DFT results

monoclinic HfO2 (P21/c), N on O's site next to a vacancy of O, charge +1, on the O site with 3 Hf at 2.04 to 2.14 Å and the O site with 4 Hf at 2.14 to 2.25 Å, atom: Hf with 5 O at 2.05 to 2.25 Å and 1 N at 2.07 Å, 2.1 Å from the defect | DFT (r2SCAN) | QTAIM atomic charge of Hf in the ground state: 2.55 e | Δq_Bader(Hf) relative to the pristine bulk: -0.10 e